{"compound": "O4SiTi", "space_group": "R-3m", "method": "rigid-ion Morse (force field)", "arithmetic mean of the Voigt and Reuss shear moduli [GPa]": 35.07, "VRH-averaged elastic modulus E [GPa]": 94.85, "C11 [GPa]": 160.2, "C12 [GPa]": 75.13, "C13 [GPa]": 74.77, "C33 [GPa]": 198.9}
{"compound": "C4Nb3Ta", "space_group": "Cmmm", "method": "PET-MAD-S 1.6 (machine-learned potential)", "arithmetic mean of the Voigt and Reuss shear moduli [GPa]": 120.6, "VRH-averaged elastic modulus E [GPa]": 306.0}
{"compound": "Ag2CsI3", "space_group": "Cmcm", "method": "SevenNet-0 (machine-learned potential)", "arithmetic mean of the Voigt and Reuss shear moduli [GPa]": 3.24, "VRH-averaged elastic modulus E [GPa]": 8.62, "VRH Poisson's ratio": 0.331, "longitudinal sound velocity v_l (polycrystalline) [km/s]": 1.672, "isotropic aggregate V_S [km/s]": 0.840, "Debye characteristic temperature from elastic data [K]": 79.46}
{"compound": "Ba2O6SnZr", "space_group": "P4/mmm", "system": "lattice parameters set to Pb2ZrSnO6 values", "method": "PBE", "arithmetic mean of the Voigt and Reuss shear moduli [GPa]": 99.86, "VRH-averaged elastic modulus E [GPa]": 250.8, "C11 [GPa]": 304.8, "C12 [GPa]": 117.0, "C13 [GPa]": 95.49}
{"compound": "defect chalcopyrite CdGa2Se4", "method": "PBE", "arithmetic mean of the Voigt and Reuss shear moduli [GPa]": 18.58, "VRH-averaged elastic modulus E [GPa]": 46.65, "C11 [GPa]": 47.42, "C12 [GPa]": 20.13, "C13 [GPa]": 25.87}
{"compound": "CuCoPtNi", "space_group": "Pmmm", "method": "EAM (force field)", "arithmetic mean of the Voigt and Reuss shear moduli [GPa]": 58.59, "VRH-averaged elastic modulus E [GPa]": 159.3}
{"compound": "Ag3InO2", "space_group": "Pmma", "method": "PBE", "arithmetic mean of the Voigt and Reuss shear moduli [GPa]": 3.76, "VRH-averaged elastic modulus E [GPa]": 10.98}
{"compound": "MgCdIn4Te8", "space_group": "F-43m", "method": "PET-OMAD-S (machine-learned potential)", "arithmetic mean of the Voigt and Reuss shear moduli [GPa]": 11.74, "VRH-averaged elastic modulus E [GPa]": 32.25, "C11 [GPa]": 49.80, "C12 [GPa]": 38.68, "C44 [GPa]": 19.26, "VRH Poisson's ratio": 0.373}
{"compound": "Ge8Si7Sn", "space_group": "P-4m2", "method": "PBEsol", "arithmetic mean of the Voigt and Reuss shear moduli [GPa]": 52.11, "VRH-averaged elastic modulus E [GPa]": 127.8, "C11 [GPa]": 155.7, "C12 [GPa]": 25.56, "C13 [GPa]": 51.89}
{"compound": "Al6CoRu3", "space_group": "P3m1", "method": "SevenNet-l3i5 (machine-learned potential)", "arithmetic mean of the Voigt and Reuss shear moduli [GPa]": 43.74, "VRH-averaged elastic modulus E [GPa]": 118.5, "C11 [GPa]": 180.2, "C12 [GPa]": 107.1, "C13 [GPa]": 103.8, "C33 [GPa]": 246.6}
{"compound": "Sn2TeS", "space_group": "P4/mmm", "system": "on the lattice of Pb2TeS", "method": "PBE", "arithmetic mean of the Voigt and Reuss shear moduli [GPa]": 23.58, "VRH-averaged elastic modulus E [GPa]": 56.78, "C11 [GPa]": 61.96, "C12 [GPa]": 26.91, "C13 [GPa]": 6.48, "C33 [GPa]": 84.15}
{"compound": "As3In4P", "space_group": "R3m", "method": "GFN1-xTB (tight binding)", "arithmetic mean of the Voigt and Reuss shear moduli [GPa]": 15.69, "VRH-averaged elastic modulus E [GPa]": 43.05, "C11 [GPa]": 80.75, "C12 [GPa]": 45.68, "C13 [GPa]": 40.90, "C33 [GPa]": 86.87}